Task: estimate the MN15-L result for CaSrS2 in R-3m.
Answer: electron effective mass 0.42 electron masses

Task: estimate the optB86b-vdW result for Ag3CuAl4 in P4/mmm.
Answer: density of states within about 0.2 eV of the Fermi level 0.369 states/eV per atom

Task: estimate the rSCAN result for tetragonal zircon VBiO4 (remark: doubtful: it includes the strain energy of another functional's geometry).
Answer: formation energy -2.2 eV per atom

Task: estimate the DFT-HSE06 result for ZrPtIn in P63/mmc (remark: doubtful: it includes the strain energy of another functional's geometry).
Answer: formation energy -0.9 eV per atom